Computed values

crystal  case  theory  remark  infrared intensity gained (per cell, as that of one line of the same height) [km/mol]
hydroxylated α-Al2O3(0001), with 15.3 bridging OH per nm²  gain peak (mostly the O-H stretch of hydrogen-bonded OH bonded to two Al) in the infrared difference spectrum (after less before, reacting groups only, field normal to the surface, 20 cm-1 line width) of the step O-SiMe3* + TiCl4 → O-TiCl3* + SiMe3Cl (earlier: SiMe3(NMe2) binds at O-H and loses NMe2 as HNMe2), 1.4 nm² cell  r²SCAN+rVV10  not checked against measurements; the product may have lower forms  78